the W adatom on Si/W-terminated C11b WSi2(110), ideal cut by RPBE + transition-state theory with r²SCAN vibrations (remark: the same calculation in r2SCAN missed its lab check on pure metals' adatoms; its lowest form is W on Si's site plus Si adatom; this ideal face wouldn't be stable in equilibrium; may not be converged with the cell's size) -> base-10 logarithm of the surface mass-transport coefficient δD in cm³ s⁻¹ across [$\bar{1}$10] at 100 °C, stoichiometric material -58.9, base-10 logarithm of the surface mass-transport coefficient δD in cm³ s⁻¹ across [$\bar{1}$10] at 300 °C, stoichiometric material -41.7, base-10 logarithm of the surface mass-transport coefficient δD in cm³ s⁻¹ across [$\bar{1}$10] at 400 °C, stoichiometric material -36.9